C1 P1 Zr3 (#63), (100) facet, 3.4 Å thick film by GGA-PBEsol -> vacuum work function 3.09 eV
Cd5HgSe6 (R3), Bi substituting for Se (site 3 of 4), 1 in 12 by r²SCAN -> total spin magnetic moment of the cell 1 μ_B, maximum local spin moment 0.298 μ_B
Sc3AsS2 (P-3m1), (10-10) surface, 6.4 Å film by GGA-PBEsol -> vacuum work function 3.66 eV
Au2 Nb1 (#191), (10-10) facet, 4.0 Å thick film by DFT-LDA -> vacuum work function 5.70 eV
Sc2CoSiGe (C2/m) by GGA-PBEsol -> bulk modulus B0 124 GPa
Co1 Fe2 Ga8 Ru5 (#139) by BEEF-vdW (remark: doubtful: it includes the strain energy of another functional's geometry) -> formation enthalpy -0.21 eV atom⁻¹
As1 Bi1 Ca2 Cd1 (#36), (100) facet, 4.5 Å thick film by HSE -> surface energy 0.61 J/m2
Co2AgAl (P-6m2) by DFT-LDA -> D(E) averaged from about 0.2 eV below to about 0.2 eV above EF 1.294 states/eV per atom, mean magnitude of the group velocity on the Fermi surface 2.023 10⁵ m/s, spin polarization near the Fermi level -64.98 %, maximum local spin moment 1.293 μ_B
Ni4 P2 Sr1 (#136), (001) facet, 5.2 Å thick film by r²SCAN+rVV10 -> vacuum work function 3.39 eV
2H-VSe2 (P63/mmc), sheet, 3 layers by r²SCAN+D3(BJ)-ATM -> maximum local spin moment 1.109 μ_B, μ_orb of the most magnetic element -0.010 μ_B
C4 Nb1 Ta4 V3 (#156), Va_C^× (next to 3 Nb and 3 Ta), 48-atom supercell, referenced to the pure elements by r²SCAN -> ΔEf 3.23 eV
Ga5P3Sb2 (Imm2), (100) surface, 8.1 Å film by r²SCAN -> calculated direct gap Eg,dir 1.248 eV